Simulation summary

Sn2BiSbSe5 (Cmc21) by HSE06 => computed energy gap 0.42 eV
MgYIr4 (F-43m) by PBEsol+SOC => density of electronic states g(E) within roughly 0.2 eV on either side of the Fermi level 0.930 states/eV per atom
Y3Pt2Au3 (P-62m) by SevenNet-0 (machine-learned potential) (remark: without LO-TO splitting) => maximum zone-center phonon frequency (no LO-TO splitting) 153 cm-1
NiAuAgIn2 (P3m1), -3% uniaxial strain along [11-20] by GGA-PBEsol => density of electronic states g(E) within roughly 0.2 eV on either side of the Fermi level 0.465 states/eV per atom, ΔE vs. the undeformed cell 1.356 meV atom⁻¹, uniaxial normal stress (compression negative) -0.509 GPa